PET-OMat-S (machine-learned potential) predicts that the (100) facet of tetragonal platinum tin antimonide (Pt<sub>7</sub>SnSb<sub>2</sub>) [I4/mmm] (5.9 Å slab) has a surface energy of 1.1 J/m2.

DFT (r2SCAN) predicts that the (11-20) facet of rhombohedral sodium lithium strontium phosphide (Na<sub>2</sub>Li<sub>2</sub>SrP<sub>2</sub>) [R-3m] (11.1 Å slab) has a surface energy of 0.7 J/m2.

hybrid DFT (HSE06) gives the (010) facet of orthorhombic titanium palladium silicide (TiPdSi) [Pnma] (3.7 Å slab) (remark: doubtful: it includes the strain energy of another functional's geometry) a surface energy of 2.1 J/m2.

DFT (PBEsol) gives the (001) facet of tetragonal lithium iridium oxide (Li<sub>4</sub>IrO<sub>5</sub>) [I4/m] (7.8 Å slab) a surface energy of 0.8 J/m2.

PET-OMAD-S (machine-learned potential) predicts that the (11-20) facet of rhombohedral gold indium tin antimonide (AuIn<sub>2</sub>Sn<sub>2</sub>Sb) [R-3m] (10.7 Å slab) has a surface energy of 0.3 J/m2.

hybrid DFT (HSE06) gives the (100) facet of tetragonal yttrium nickel antimonide (YNi<sub>4</sub>Sb<sub>2</sub>) [P4<sub>2</sub>/mnm] (11.1 Å slab) (remark: doubtful: it includes the strain energy of another functional's geometry) a surface energy of 1.2 J/m2.

DFT (LDA) predicts that tetragonal intermetallic Ru<sub>4</sub>AuAl<sub>5</sub>(110) [P4/mmm] (6.4 Å slab) (remark: doubtful: it includes the strain energy of another functional's geometry) has a surface energy of 2.4 J/m2.

DFT (r2SCAN) gives the (100) facet of tetragonal calcium zinc oxide (Ca<sub>4</sub>ZnO<sub>5</sub>) [I4] (11.0 Å slab) a surface energy of 1.0 J/m2.

DFT (r2SCAN) gives the (001) facet of tetragonal rubidium cadmium fluoride (Rb<sub>2</sub>CdF<sub>4</sub>) [I4/mmm] (6.9 Å slab) a surface energy of 0.2 J/m2.

DFT (PBEsol) gives the (010) surface of PdAgS4 [P2/c] (3.9 Å film) a surface energy of 0.2 J/m2.

DFT (r2SCAN) gives the (100) surface of NaMg2AlSe4 [I-42m] (12.6 Å film) a surface energy of 0.7 J/m2.

rev-vdW-DF2 gives the (11-20) facet of rhombohedral hafnium zirconium titanium nitride (Hf<sub>2</sub>ZrTiN<sub>4</sub>) [R-3m] (6.3 Å slab) (remark: doubtful: it includes the strain energy of another functional's geometry) a surface energy of 3.1 J/m2.

AM05 gives the (11-20) facet of hexagonal lanthanum copper zinc silicide (La<sub>2</sub>CuZnSi<sub>2</sub>) [P-6m2] (6.2 Å slab) (remark: doubtful: it includes the strain energy of another functional's geometry) a surface energy of 1.5 J/m2.

r2SCAN+D4 predicts that rhombohedral B<sub>4</sub>P<sub>2</sub>AsSb(11-20) [R3m] (6.7 Å slab) has a surface energy of 1.5 J/m2.

DFT (r2SCAN) predicts that the (10-11) surface of Ir3Co2 [R-3m] (6.9 Å film) has a surface energy of 2.7 J/m2.

rigid-ion Morse (force field) gives the (110) facet of monoclinic calcium titanium tin oxide (Ca<sub>2</sub>Ti<sub>2</sub>SnO<sub>8</sub>) [C2/m] (5.3 Å slab) a surface energy of 1.1 J/m2.